First-principles data

Compound & Space group & System & Theory & Remark & Result \\
\hline
La$_2$Cl$_3$Br$_3$ & P$\bar{6}$, #174 & - & WC & - & atomic volume 27.9 Å³/atom \\
HgZnS$_2$ & R3m, #160 & - & r2SCAN & - & reciprocal of the direction-averaged inverse hole effective mass 0.261 m_0 \\
Ir & - & - & r2SCAN & - & D(E) averaged from about 0.2 eV below to about 0.2 eV above E$_F$ 0.888 states/eV per atom; mean carrier speed at the Fermi energy 8.092 10⁵ m/s \\
La4TiCAs4 & P-6m2 & at 4 GPa & PBE & doubtful & D(E) averaged from about 0.2 eV below to about 0.2 eV above E$_F$ 0.317 states/eV per atom \\